Calculated properties

a-SiO₂ with an OH site density of 4.1 sites/nm², HfCl4 adsorbed on a full inhibitor layer of 1,2,4-triazole (bound by triazole + OH* → C2H2N3* + H2O; 3.4 per nm²), 1.45 nm² supercell by transition-state theory on HSE06-D3(BJ)//r²SCAN+rVV10 (remark: not checked against measurements; one patch of a glass that a learned potential made; the slab has a lower form; with estimated vibrations) => activation energy of non-dissociative desorption at 250 °C (Arrhenius) 1.56 eV, decadic logarithm of the molecular desorption rate constant in s⁻¹ at 150 °C -0.6, decadic logarithm of the molecular desorption rate constant in s⁻¹ at 250 °C 2.9, decadic logarithm of the molecular desorption rate constant in s⁻¹ at 350 °C 5.3